DFT results

## rhombohedral Bi₂Se₃, Pt interstitial (Ptᵢ)
r²SCAN+rVV10 results
distance from the Pt atom to its nearest neighbour, Se (charge +4): 2.56 Å
distance from the Pt atom to its nearest neighbour, Se (charge +3): 2.56 Å
distance from the Pt atom to its nearest neighbour, Se (charge 0): 2.39 Å

## zinc-blende ZnSe, Pt at the Zn position (Pt_Zn)
DD-RSH-CAM results
distance from the Pt atom to its nearest neighbour, Se (charge -2): 2.38 Å
displacement of the Pt atom from the lattice site (charge -2): 1.19 Å

## 2H-MoSe₂ (P6₃/mmc, No. 194), Pt interstitial (Ptᵢ)
hybrid DFT (HSE06) results
distance from the Pt atom to its nearest neighbour, Se (charge 0): 2.31 Å